First-principles data

* Si2NH7 (space group P21): HSE calculated bandgap 5.81 eV